DFT results

B$_{3}$FeMn (Cmcm)
functional: DFT-r2SCAN
mean atomic volume: 7.9 A^3/atom

Bi$_{2}$MgO$_{6}$ (P4$_{2}$/mnm), temperature: 300, grain: 50, mass of: Mg, mass: 65.4
functional: Boltzmann equation in r2SCAN, with Mg's mass set to 65.4
share of κ$_{lat}$ due to interband phonon tunnelling at room temperature (r2SCAN, Boltzmann equation, mass substitution on one element): 2.31 %
four-phonon scattering fraction for heat-carrying modes at room temperature from the Boltzmann transport equation with r2SCAN and an altered atomic mass for one element: 5.4 %
Λ$_{50}$ at room temperature (phonon BTE, r2SCAN, mass of one element changed): 59.3 nm
BTE-calculated LTC along the a axis at room temperature using r2SCAN with one element assigned a different mass: 12.35 W/(m·K)
b-axis lattice thermal conductivity at room temperature (BTE, r2SCAN) with the atomic mass of one element changed: 12.35 W/(m·K)
phonon thermal conductivity in the c direction at room temperature from the BTE with r2SCAN force constants and one element assigned a different mass: 12.46 W/(m·K)

La$_{2}$LiO$_{6}$V (P2$_{1}$/c)
functional: DFT-r2SCAN
ΔE$_{f}$: -3.21 eV per atom

Zr5N4 (Cmmm), (010) surface
functional: DFT-r2SCAN
surface energy per unit area: 1.54 J m⁻²

B$_{8}$Ba$_{4}$Br$_{3}$Ga$_{2}$NaO$_{18}$ (P4$_{2}$nm)
functional: DFT-r2SCAN
D$_{calc}$: 4.25 g/cm3
energy relative to competing phases: -14 meV/atom
cohesive energy of the solid: 6.01 eV per atom

AlGaSb$_{2}$ (I$\bar{4}$2d)
functional: DFT-r2SCAN
D$_{calc}$: 4.84 g/cm3
energy relative to competing phases: 3 meV/atom
cohesive energy of the solid: 3.13 eV per atom

As$_{2}$Zn (P4$_{1}$2$_{1}$2), temperature: 300
functional: Boltzmann equation in PET-MAD, on a structure that the potential relaxed and DFT didn't
mean lattice thermal conductivity κ$_{L}$ at room temperature (BTE, machine learning potential): 10.30 W/(m·K)
κ$_{ph}$ at room temperature along the most thermally conductive direction, from the BTE using a machine learning potential (MLP): 11.18 W/(m·K)
lattice thermal conductivity along the least conductive direction at room temperature (BTE, machine-learned potential): 8.53 W/(m·K)
max/min LTC anisotropy at room temperature (MLIP-BTE): 1.31
average isotopically pure lattice thermal conductivity at room temperature (BTE, machine-learning potential): 10.42 W/(m·K)
mode-averaged relative phonon linewidth ⟨Γ/ω⟩ (MLFF + BTE, 300 K): 0.81 %

BF$_{7}$S (P2$_{1}$3)
functional: r2SCAN+rVV10
D$_{calc}$: 1.74 g/cm3
energy relative to competing phases: 35 meV/atom
cohesive energy of the solid: 4.05 eV per atom

LiVN2 (I-42d)
functional: DFT-HSE06
computed bandgap energy: 2.26 eV

CGaHf$_{2}$ (P6$_{3}$/mmc)
functional: DFT-r2SCAN
G: 110 GPa
E: 266 GPa

C$_{4}$LuMoScV (P$\bar{6}$m2)
functional: DFT-PBEsol
ΔE$_{f}$: -0.48 eV per atom

HfO$_{4}$Sn (Pc)
functional: a fit to the RPA's screening (on r2SCAN's bands)
screening parameter: 1.47 Å⁻¹

Cs$_{4}$SSe$_{3}$Te$_{2}$ (Pm)
functional: r2SCAN+rVV10
highest AO figure of merit for longitudinal acoustic waves: 2059.96 10⁻¹⁵ s³/kg
Brillouin figure (n⁷p²/ρv)_max: 2836.7 10⁻⁹ m² s/kg
pressure coefficient of the mean refractive index: 104.08 10⁻³ per GPa
largest stress-optical coefficient: 305.8 per TPa

CuO$_{8}$Ta$_{3}$ (C2/c)
functional: DFT-r2SCAN
ΔE$_{f}$: -2.74 eV per atom

BeCN$_{2}$ (Amm2)
functional: r2SCAN+rVV10
computed minimum vertical gap between the valence and conduction bands: 2.88 eV

As$_{2}$GaIn$_{2}$LiSe$_{2}$ (P$\bar{4}$m2)
functional: r2SCAN+rVV10
ΔE$_{f}$: -0.70 eV per atom